Calculated properties

| compound | symmetry | system | observed | theory | remark | result |
|---|---|---|---|---|---|---|
| InBAsSb | #25 | - | - | PBE+D4 | without LO-TO splitting | highest-frequency Γ mode without LO–TO splitting 634 cm^-1 |
| 3R-tungsten disulfide | #160 | -1.5% biaxial strain in the (0001) plane | unstrained WS2 (3R, R3m): optical gap = 2.07 eV | PBEsol+D3(BJ) | - | calculated electronic band gap 0.68 eV |
| HfSn$_{3}$O$_{8}$ | #111 | - | - | DFT-r2SCAN | - | hole eff. mass (directional harmonic avg.) 1.309 m0 |
| BaSrZr$_{2}$O$_{6}$ | #160 | - | - | rigid-ion Morse (force field) | doubtful | bulk modulus B$_{0}$ 181 GPa |
| HfVO4 | P21 | - | - | PET-OMat-S (machine-learned potential) | without LO-TO splitting | highest-frequency Γ mode without LO–TO splitting 767 cm^-1 |
| Mn | Im-3m | - | Mn (I-43m): Young's modulus = 197.7 GPa (polycrystal, 298 K); Mn (α, complex cubic, I-43m): shear modulus = 77.6 GPa | DFT (LDA) | not the ground state; doubtful | G$_{VRH}$ 62.91 GPa; aggregate Young's modulus Y (VRH) 177.4 GPa; c$_{11}$ 351.4 GPa; c$_{12}$ 316.1 GPa; c$_{44}$ 136.3 GPa |
| SnSi$_{5}$C$_{2}$ | #8 | +1.5% biaxial strain in the (001) plane | - | DFT-PBE | - | density of states N(E) averaged over approximately E$_{F}$ ± 0.2 eV 0.085 states/eV per atom; strain energy per atom 4.788 meV per atom; ⟨σ$_{∥}$⟩ (tension positive) 3.146 GPa |
| PbVO$_{3}$ | #221 | on the lattice of PbSbO3 | - | DFT-PBE | - | density of states N(E) averaged over approximately E$_{F}$ ± 0.2 eV 0.475 states/eV per atom; spin polarisation near the Fermi level 99.87 %; largest atomic spin magnetic moment 0.962 μ_B |
| ZrTiSi4 | F222 | +1.6% biaxial strain in the (010) plane | - | optB86b-vdW | - | density of states N(E) averaged over approximately E$_{F}$ ± 0.2 eV 0.368 states/eV per atom; strain energy per atom 8.973 meV per atom; ⟨σ$_{∥}$⟩ (tension positive) 5.764 GPa |
| MgZnO$_{2}$ | #156 | -4.5% biaxial strain in the (0001) plane, other dimensions held | Mg0.5Zn0.5O (alloy): band gap = 4.5 eV (film, metastable solid solution) | GW (G₀W₀@PBE) | - | calculated electronic band gap 3.87 eV |
| Ag$_{2}$CuAl$_{2}$ | #71 | -0.5% biaxial strain in the (001) plane | - | EAM (force field) | doubtful: it relaxed to a cell whose proportions differ from the given one's by over 8% | atomic volume 15.8 Å^3/atom |
| phenacite-type germanium nitride | - | +0.5% biaxial strain in the (0001) plane | - | DFT-PBEsol | doubtful | hole eff. mass (directional harmonic avg.) 4.668 m0 |